1. hydroxylated (101) face of α-cristobalite SiO$_2$ with 4.9 OH nm⁻² present as single silanols, band of the O-H stretch of hydrogen-bonded OH bonded to Si (the higher in wavenumber of 2 such; one mode per cell) at the reacting site before the step O-Ru(C5H5)(CO)2* + H2O → O-Ru(OH)(CO)2* + CpH (earlier: RuCpEt(CO)2 binds at O-H and loses Et as C2H6), in-plane cell area of 1.6 nm²: PBEsol (remark: such values missed their lab check in r2SCAN+rVV10) harmonic vibrational frequency 3390 cm-1